DFT results

When the reaction Zn* + 2 Cl* + H(Me2amd)(g) → Zn vacancy + ZnCl(Me2amd)(g) + HCl(g) (Me2amd = N,N'-dimethylacetamidinate) at a top Zn atom (originally bonded to 4 Cl) on δ-ZnCl2 (100) slab (surface area of 1.82 nm² per cell) is calculated with rev-vdW-DF2//r2SCAN+rVV10 (remark: r2SCAN+rVV10 missed its lab check on which materials etch), the overall ΔE per removed atom is 2.72 eV.
We ran r2SCAN with semicore states on a Zn atom (bonded to 4 O at 1.91 to 2.02 Å) in amorphous In-Ga-Zn oxide (In:Ga:Zn = 2:1:3) (defect-free, quenched sample 2) (remark: such values missed their lab check; a learned potential made the glass; the sign means little, as η is near 1) and found that its QCC C_Q for Zn-67 is -14.0 MHz.
When WOF3 adsorbed on Si-terminated tetragonal WSi2(112) is calculated with rev-vdW-DF2 (remark: this method missed its lab check; some starts fell apart, so it may be short-lived), the adsorbate binding energy (negative = attractive) is -3.36 eV and the energy of formation from W(s), HF(g), H2O(g) and H2(g) is -3.28 eV.
We ran r2SCAN with semicore states on an O atom (bonded to 2 In and 1 Zn at 1.97 to 2.09 Å) in InGaZnO4 (amorphous, low density, 5.53 g/cm³) (pristine structure from quench run 1) (remark: such values missed their lab check; a learned potential made the glass) and found that its ¹⁷O QCC (C_Q) is 4.22 MHz.
We ran RPBE//rev-vdW-DF2 on BN* + * → B* + N* on Mo(321), with * a surface site and found that its intrinsic activation energy of the surface step, from the adsorbed reactant is 1.52 eV.
When the gas-phase electron-impact dissociative ionization Ru(O)H2 + e⁻ → O⁺ + RuH2 + 2e⁻ is calculated with PBE0-D3(BJ)//ωB97X-D3(BJ) (remark: not checked against measurements), the thermochemical onset at 0 K is 18.77 eV.
We ran r2SCAN+rVV10 on the reaction Mo(PhEt)2 → C16H19Mo* + H* (by C-H scission; Mo(PhEt)2 = bis(ethylbenzene)molybdenum) at a full inhibitor layer of pyridine (bound by pyridine → C5H4N* + ½ H2; 4.7 per nm²), less one molecule per cell, on clean W(110) (A = 1.48 nm² per cell) (remark: not checked against measurements; a spectator ligand has slipped on or left its metal; a structure isn't fully relaxed; other bonds change too; the inhibitors move aside, over an unknown barrier) and found that its ΔETS (vs. separated reactants) is -0.17 eV, its shift of the transition-state energy by the inhibitor, inhibited less uninhibited surface, each at its best site is 3.73 eV and its reaction energy from the separated reactants to the adsorbed products is -1.08 eV.
We ran r2SCAN+rVV10 on charge-compensated wurtzite Al0.75Sc0.25N with 4.17% of the cation sites and 4.17% of the N sites vacant (no applied stress, one quasirandom Al34Sc12N46 supercell, single-domain homogeneous reversal by way of the h-BN-type structure) and found that its average volume per cation in the transition-state structure is 21.55 Å^3, its c/a ratio at the saddle point is 1.308 and its computed band gap (at the transition state) is 1.57 eV.